Calculated properties

ZrTiIr intermetallic (Pnma) | DFT-r2SCAN | elongation of the equilibrium morphology 1.01 | Wulff shape flatness 1.03 | largest {hkl} Wulff area fraction 31 % | ⟨γ⟩_Wulff 2.092 J m⁻² | E<sub>form</sub> (5 nm NP) -0.514 eV per atom | sphericity Ψ of the equilibrium particle shape 0.96
Ca3CoRhO6 (R-3c) | DFT-r2SCAN | elongation of the equilibrium morphology 1.11 | Wulff shape flatness 1 | largest {hkl} Wulff area fraction 41 % | ⟨γ⟩_Wulff 1.11 J m⁻² | E<sub>form</sub> (5 nm NP) -2.161 eV per atom | sphericity Ψ of the equilibrium particle shape 0.95
gadolinium copper bromide GdCuBr (P-3m1) | r2SCAN+rVV10 | elongation of the equilibrium morphology 1 | Wulff shape flatness 6.82 | largest {hkl} Wulff area fraction 78 % | ⟨γ⟩_Wulff 0.29 J m⁻² | E<sub>form</sub> (5 nm NP) -0.957 eV per atom | sphericity Ψ of the equilibrium particle shape 0.54
D019 Ti<sub>3</sub>In (P6<sub>3</sub>/mmc) | r2SCAN+rVV10 | elongation of the equilibrium morphology 1.05 | Wulff shape flatness 1 | largest {hkl} Wulff area fraction 42 % | ⟨γ⟩_Wulff 2.10 J m⁻² | E<sub>form</sub> (5 nm NP) 0.103 eV per atom | sphericity Ψ of the equilibrium particle shape 0.96
magnesium tin oxide MgSn<sub>2</sub>O<sub>5</sub> (Cmcm) | DFT-r2SCAN | elongation of the equilibrium morphology 1.05 | Wulff shape flatness 1.44 | largest {hkl} Wulff area fraction 52 % | ⟨γ⟩_Wulff 1.09 J m⁻² | E<sub>form</sub> (5 nm NP) -1.971 eV per atom | sphericity Ψ of the equilibrium particle shape 0.87
gamma-Nb<sub>5</sub>Si<sub>3</sub> | DFT-r2SCAN | elongation of the equilibrium morphology 1 | Wulff shape flatness 1.254 | largest {hkl} Wulff area fraction 30 % | ⟨γ⟩_Wulff 2.22 J m⁻² | E<sub>form</sub> (5 nm NP) -0.352 eV per atom | sphericity Ψ of the equilibrium particle shape 0.97
copper hafnium telluride Cu<sub>2</sub>HfTe<sub>3</sub> (C2/m) | r2SCAN+rVV10 | elongation of the equilibrium morphology 1.4 | Wulff shape flatness 1.52 | largest {hkl} Wulff area fraction 34 % | ⟨γ⟩_Wulff 0.47 J m⁻² | E<sub>form</sub> (5 nm NP) -0.445 eV per atom | sphericity Ψ of the equilibrium particle shape 0.84
cerium molybdenum oxide CeMoO<sub>4</sub> (C2/c) | DFT-r2SCAN | elongation of the equilibrium morphology 1.19 | Wulff shape flatness 1.14 | largest {hkl} Wulff area fraction 20 % | ⟨γ⟩_Wulff 0.872 J m⁻² | E<sub>form</sub> (5 nm NP) -2.770 eV per atom | sphericity Ψ of the equilibrium particle shape 0.93